Relaxed structures from a DFT study of the reaction RhF6* → RhF5* + F* on Rh(111) precovered with 11.9 Al per nm²

They can include metastable forms and reference structures, such as a clean host or a free molecule. Learned potentials proposed many of the starting structures, and made any amorphous part.

A slab (Al12Rh64), relaxed in rev-vdW-DF2 with the first 32 atoms held:
76
Lattice="10.7803 0 0 -5.3901 9.336 0 0 0 25" pbc="T T F"
Rh 0 1.556 6
Rh 2.695 1.556 6
Rh 5.39 1.556 6
Rh 8.085 1.556 6
Rh -1.347 3.89 6
Rh 1.347 3.89 6
Rh 4.043 3.89 6
Rh 6.738 3.89 6
Rh -2.695 6.224 6
Rh 0 6.224 6
Rh 2.695 6.224 6
Rh 5.39 6.224 6
Rh -4.043 8.558 6
Rh -1.348 8.558 6
Rh 1.348 8.558 6
Rh 4.043 8.558 6
Rh 1.347 0.778 8.2
Rh 4.043 0.778 8.2
Rh 6.738 0.778 8.2
Rh 9.433 0.778 8.2
Rh 0 3.112 8.2
Rh 2.695 3.112 8.2
Rh 5.39 3.112 8.2
Rh 8.085 3.112 8.2
Rh -1.347 5.446 8.2
Rh 1.347 5.446 8.2
Rh 4.043 5.446 8.2
Rh 6.738 5.446 8.2
Rh -2.695 7.78 8.2
Rh 0 7.78 8.2
Rh 2.695 7.78 8.2
Rh 5.39 7.78 8.2
Rh 5.388 0.003 10.359
Rh 8.078 0.004 10.361
Rh 1.343 2.349 10.351
Rh 4.039 2.34 10.361
Rh 6.732 2.337 10.398
Rh 9.426 2.338 10.361
Rh 0.003 4.676 10.371
Rh 2.682 4.675 10.371
Rh 5.383 4.668 10.361
Rh 8.082 4.669 10.359
Rh -4.047 7.013 10.36
Rh -1.341 6.998 10.354
Rh 1.343 6.995 10.371
Rh 4.027 6.999 10.351
Rh -5.388 9.335 10.364
Rh -2.707 9.334 10.36
Rh -0.01 1.551 12.568
Rh 2.685 1.551 12.566
Rh -1.367 3.891 12.555
Rh 4.042 3.89 12.563
Rh -2.714 6.237 12.568
Rh 5.39 6.235 12.566
Rh -4.054 8.565 12.593
Rh -1.368 8.568 12.568
Rh 1.337 8.575 12.555
Rh 4.042 8.569 12.568
Rh 5.364 1.552 12.693
Rh 8.094 1.551 12.705
Rh 1.339 3.874 12.683
Rh 6.729 3.915 12.693
Rh -0.028 6.24 12.689
Rh 2.704 6.24 12.683
Al 3.754 0.623 14.6
Al 6.719 0.628 14.632
Al 9.692 0.628 14.601
Al 1.338 2.045 14.582
Al 5.249 3.194 14.633
Al 8.206 3.203 14.632
Al -0.138 4.59 14.609
Al 2.816 4.598 14.613
Al 6.728 5.773 14.6
Al -1.6 7.148 14.582
Al 1.346 7.16 14.609
Al 4.288 7.154 14.582
